DFT results

[r2SCAN+rVV10 shifted to the HSE06 gap] La2Se3 (No. 62): refractive index at 589 nm for light polarized along a = 3.20, index of refraction for b-polarized light (589 nm) = 3.17, index of refraction for c-polarized light (589 nm) = 3.26
[DFT (r2SCAN)] Ta2W (No. 164): DOS(E_F) = 0.95 per eV per atom
[DFT (r2SCAN)] BaPdV2O8 (No. 147): electron density-of-states effective mass = 16 m_0, N_c at room temperature = 1.7e+21 cm^-3, energy separation to the next conduction band = 0.00 eV, m_h = 3.1 m_0, effective hole mass for density of states calculations = 5.1 m_0, VB effective density of states at room temperature = 2.9e+20 cm^-3
[DFT (r2SCAN)] VAsO4 (P21/c): valence band edge splitting ΔE_v between spin channels = 2.30 eV, opposite-spin CBM relative to the overall CBM = 1.05 eV